[DFT-r2SCAN] amorphous In-Ga-Zn oxide (In:Ga:Zn = 3:1:1), Zn atom (neighbours O at 1.92, 1.98 and 2.00 Å; H at 1.68 Å; nearest metal In at 2.79 Å; 1.68 Å from the defect) at interstitial H (charge -1; as H on metal; nearest metals Zn at 1.7 Å, In at 1.9 Å, Zn at 2.5 Å, Ga at 3.0 Å and In at 3.1 Å) (remark: not checked against measurements; a learned potential made the glass; usually not the lowest form at this charge; without the cell's charged background, about 0.2 eV higher per unit of positive charge; with the core hole its sign may differ): initial-state chemical shift of the Zn 1s binding energy from its mean in the defect-free film = 0.50 eV, initial-state zinc 1s core-electron binding energy minus that of the same atom without the defect = -0.07 eV
[HSE06 ΔSCF on r2SCAN+rVV10 geometries] amorphous Al2O3 surface at a coverage of 7.2 OH per nm², F atom (bonded to Al of the surface) of reacted F2 (split into 2 × F (on Al)), adsorption density 0.90 nm⁻² (remark: its lab check passed, but had no case like this; one small patch, and a learned potential made the glass; the surface is metastable, as it has a lower form; other products may be lower): F 1s core ionization energy (relative to the vacuum level of the surface with no adsorbate, calibrated using one experimental peak) = 690.34 eV
[r2SCAN+rVV10] otherwise hydrogen-terminated Si(001) 2x1 surface, reaction SiH3CH3(g) → SiH3* + CH3* (dissociative adsorption; SiH3 goes to the Ge atom and CH3 to the Si atom) at the two atoms of one dimer (bare Si and bare Ge), slab model with a 2.36 nm² lateral cell: Si–Ge distance for the bond formed in the reaction, in the product = 2.37 Å, C–Si distance for the bond formed in the reaction, in the product = 1.88 Å
[r2SCAN+rVV10] polar orthorhombic (Pca21) HfO2 with Ce on 6.25% of the cation sites, (111) film at -3% biaxial strain, one quasi-random Hf30Ce2O64 cell (remark: not checked against measurements): mean static dielectric constant at fixed strain = 21.2, clamped out-of-plane dielectric constant of the film (static) = 23.1, ε∞ (mean) = 4.90, clamped static relative permittivity along a (long axis) = 18.5, ε22(0), electronic plus ionic, at fixed strain = 22.1, ε33^S (static, polar axis c) = 22.8
[r2SCAN with spin–orbit coupling] zirconium disilicide in Cmcm (remark: not checked against measurements): G/A (ballistic) across (001) = 0.371 ×10¹⁵ S/m², G/A (ballistic) across (100) = 0.329 ×10¹⁵ S/m², G/A (ballistic) across (010) = 0.207 ×10¹⁵ S/m², G/A (ballistic) across (110) = 0.325 ×10¹⁵ S/m², G/A (ballistic) across (101) = 0.343 ×10¹⁵ S/m², G/A (ballistic) across (011) = 0.366 ×10¹⁵ S/m²
[RPBE//rev-vdW-DF2] SiH2Cl* → SiH2* + Cl* on Ni(111) (remark: not checked against measurements): ΔE_rxn (species adsorbed separately) = -0.02 eV
[B2GP-PLYP-D3(BJ)//ωB97X-D3(BJ)] gas-phase dissociative ionization e⁻ + ZnCl(acac) → Zn(acac)⁺ + Cl + 2 e⁻, acac: acetylacetonato (remark: not checked against measurements): 0 K thermochemical threshold energy = 11.34 eV
[B2GP-PLYP-D3(BJ)//ωB97X-D3(BJ)] gas-phase dissociative ionization e⁻ + Ge(OH)(dmamp) → Ge(dmamp) + OH⁺ + 2 e⁻, dmamp: 1-dimethylamino-2-methyl-2-propoxo (remark: not checked against measurements): 0 K thermochemical threshold energy = 17.37 eV
[transition-state theory with Eckart tunneling on PW6B95-D3(BJ)//ωB97X-D3(BJ)] gas-phase reaction CH3CH2OH + Si(NH2)(OSiH3)3 → NH3 + Si(OSiH3)3(OCH2CH3), second reactant: a molecular model of an amino group on oxide; surface modeled: silicon oxynitride (remark: not checked against measurements): common logarithm of the high-pressure limiting rate coefficient in cm³ molecule⁻¹ s⁻¹ at 100 °C = -25.3, common logarithm of the high-pressure limiting rate coefficient in cm³ molecule⁻¹ s⁻¹ at 200 °C = -23.6, common logarithm of the high-pressure limiting rate coefficient in cm³ molecule⁻¹ s⁻¹ at 300 °C = -22.4, common logarithm of the high-pressure limiting rate coefficient in cm³ molecule⁻¹ s⁻¹ at 400 °C = -21.5
[r2SCAN+rVV10] Cu(111) (clean surface), Ge atom (in C3H9GeO3; bonded to 3 O, and to Cu of the surface) of reacted Ge(OMe)4 (split into C3H9GeO3 (on Cu) and CH3O (on Cu)), adsorption density 1.14 nm⁻² (remark: other products may be lower): shortest Ge–O bond length = 1.79 Å, Ge-O bond length (max) = 1.85 Å, adsorbate–surface Ge–Cu bond length = 2.30 Å, vertical distance above the highest heavy atom of the adsorbate-free surface = 2.1 Å
[scalar-relativistic Hartree-Fock] Sn + Ir system (two neutral atoms in free space), lowest electronic state found, relative to the separated-atom limit (remark: not checked against measurements): interaction energy at a separation of 0.9 Å = 484.0 eV, interaction energy at a separation of 1 Å = 307.7 eV
[PBEsol on rescaled r2SCAN geometries (VASP)] boron arsenide in F-43m, beryllium on a boron site at a coherent twin boundary (CTB) on (111), rotation twin, charge state -1, relative to the same bulk site on the lower-energy side of the polar boundary (remark: not checked against measurements; uncertain by about 0.005 eV from the potential step across the fault): segregation energy E_seg (negative if favourable) in locally hexagonal stacking, 1.1 Å from the fault centre on the anion-face side = -0.011 eV, site energy ΔE in a cubic stacking environment, 1.7 Å from the centre of the planar defect towards the cation-terminated face = -0.028 eV
[PBEsol ΔSCF on r2SCAN+rVV10 geometries] amorphous InGaZnO4 with 6.9 OH per nm², C atom (in C5HF6O2; bonded to 3 F and C; one of 2 alike) of reacted hexafluoroacetylacetone (enol) (split into C5HF6O2 (on Ga) and H (on O)), coverage 0.86 per nm² (remark: not checked against measurements; one small patch, and a learned potential made the glass; the surface is metastable, as it has a lower form; other products may be lower; less sure, as electrons probably drifted into a level that the hole pulls down): C 1s core-electron binding energy shift (ΔCEBE) relative to isolated Hhfac (C attached to 3 F and C, bonds to non-H atoms of 1.32, 1.34, 1.35 and 1.54 Å) = -1.29 eV
[DFT-r2SCAN] amorphous In-Ga-Zn-O (In:Ga:Zn = 1:3:2), Ga atom (bonded to 5 O; 2.85 Å from the defect) at an O vacancy holding one H (charge -1; as H on metal; the missing O was bonded to 3 Ga and 1 Zn; nearest metals Ga at 2.0 Å, Ga at 2.2 Å, Ga at 2.4 Å, Zn at 2.4 Å and Ga at 3.0 Å) (remark: such values missed their lab check; a learned potential made the glass; it may ionize in a larger cell; metals trap two of the electrons, and in HSE06 such forms are almost never as stable as charge +1; includes a lasting rearrangement of the glass; the sign means little, as η is near 1): ⁷¹Ga NMR quadrupolar coupling parameter C_Q = 15.3 MHz, electric-field-gradient (EFG) asymmetry η = 0.90
[DD-PBE0 on HSE06 geometries] low quartz (silica), C_Si-O_i, charge +1, spin 1/2, about C1 symmetry, nucleus: C with 3 O at 1.27 to 1.28 Å, part of the defect, 3.01 Å from the atom with the most spin: isotropic HFCC for ¹³C = 0.02 MHz, dipolar ¹³C hyperfine coupling constant T (A∥ = a_iso + 2T) = 0.68 MHz, spin density integrated over the atom's Voronoi cell = -0.001 electrons
[scalar-relativistic ωB97M-V] Co + Ge system (two neutral atoms in free space), lowest electronic state found, relative to the separated-atom limit (remark: not checked against measurements): interaction energy at a separation of 0.25 Å = 9008.3 eV, interaction energy at a separation of 0.3 Å = 5870.5 eV, interaction energy at a separation of 0.35 Å = 4011.2 eV, interaction energy at a separation of 0.4 Å = 2698.0 eV, interaction energy at a separation of 0.45 Å = 1866.9 eV, interaction energy at a separation of 0.5 Å = 1334.1 eV
[r2SCAN+rVV10] uncovered Au(111) surface, reaction SiMe3(NMe2) → SiMe3* + NMe2* (dissociative adsorption), slab model with a 1.16 nm² lateral cell (remark: this method missed its lab check on barriers): Ea from the adsorbed state = 1.93 eV, ETS relative to separated reactants = 0.93 eV, ΔE‡_overall, largest rise from any state to a subsequent one = 1.93 eV
[HSE06-D3//r2SCAN+rVV10] H2 on 4H-polytype SiC(0001) whose top Si atoms each carry one OH, undissociated, 1.02 molecules/nm² (remark: not checked against measurements; an idealized termination): adsorption energy, negative when adsorption is favourable = -0.06 eV
[DFT-r2SCAN] ruthenium in P6_3/mmc, pair of substitutional aluminum (replacing ruthenium) and interstitial carbon atoms, 96-site supercell, pair separation 4.51 Å, 1 common host neighbor, C coordinated by 6 Ru (remark: not checked against measurements; the interaction reaches far, so further shells and periodic images may matter): binding energy Eb (positive values indicate an attractive interaction) = 0.103 eV
[DFT-r2SCAN] antimony-doped In2O3 (Ia-3) containing 9.5×10²⁰ cm⁻³ of substitutional Sb_In (3.12% of that sublattice), periodically repeated neutral dopants, site with 6 O neighbors and point symmetry -3, r2SCAN lattice constants of the pristine host, no SOC (remark: not checked against measurements; another form is close in energy, and other methods may prefer it; one dopant per cell can't show mixed charge states): free-electron density normalized to the dopant density (n/N_dop) = 2
[r2SCAN+rVV10] an adatom of Pt on free-standing monolayer arsenene (buckled honeycomb) (remark: depends on the cell's size; the same atoms are lower as another defect; such values missed their lab check): ε(0/+1) − Ev = -0.24 eV, Ec − ε(0/+1) = 2.16 eV, charge-state transition energy E(+1/0) on the absolute vacuum scale = -5.91 eV
[HSE06 on r2SCAN geometries] amorphous Ga-Zn oxide (Ga:Zn = 2:1), Ga atom (neighbours O at 1.85, 1.90, 1.94, 1.97 and 2.08 Å; nearest metal Ga at 2.91 Å; 5.39 Å from the defect) at an O vacancy (charge +1; the missing O was bonded to 2 Ga and 2 Zn; nearest metals Ga at 2.2 Å, Ga at 2.3 Å, Zn at 2.4 Å, Zn at 2.6 Å and Ga at 3.5 Å) (remark: not checked against measurements; a learned potential made the glass; this method's Ga and In couplings were 30 to 70% too small in two measured radicals; the isotropic part lacks core polarization; this form is never the stable one in HSE06): isotropic ⁶⁹Ga hyperfine interaction A_iso = 41.6 MHz, ⁶⁹Ga principal hyperfine coupling (smallest in magnitude) = 40.2 MHz, ⁶⁹Ga hyperfine coupling Ayy (intermediate-magnitude principal value) = 40.4 MHz, largest-magnitude principal component of the gallium-69 hyperfine interaction = 44.4 MHz
[RPBE//r2SCAN+rVV10] fluorinated β-Ga2O3(010) with 11.6×10¹⁴ F/cm², ligand transfer F* + Al(CH3)3 → CH3* + AlF(CH3)2, which hands CH3 to a top Ga atom (originally bonded to 3 F and 2 O; already with 1 CH3 in place of as many F), periodic surface cell, 1.37 nm² in area (remark: not checked against measurements; a ligand has nearly transferred in the adsorbed state; the surface is metastable, as it has a lower form): pre-reaction adsorption energy, negative for a bound state = -0.84 eV
[PBEsol on HSE06 geometries] monoclinic ZrO2 in P21/c, Sb on Zr's site, charge 0, spin 1/2, about C1 symmetry, nucleus: O with 3 Zr at 2.16 to 2.28 Å and 1 Sb at 2.23 Å, 2.23 Å from the atom with the most spin (remark: this charge is never the stable one): isotropic ¹⁷O HFCC = -36.3 MHz, ¹⁷O dipolar hyperfine coupling T (A∥ = a_iso + 2T) = -12.6 MHz, ¹⁷O quadrupolar coupling constant CQ = -2.22 MHz, spin density integrated over the atom's Voronoi cell = 0.089 electrons